amorphous SiO2 film surface with an areal OH density of 4.1/nm², WF6 adsorbed on a full inhibitor layer of acetic acid (bound by AcOH + OH* → C2H3O2* + H2O; 3.4 per nm²), less one molecule per cell,, supercell area of 1.45 nm² by transition-state theory on r2SCAN+rVV10 (remark: not checked against measurements; one patch of a glass that a learned potential made; the slab has a lower form; with estimated vibrations) → common logarithm of k_des in s⁻¹ for the molecularly adsorbed species leaving intact at 250 °C 13.0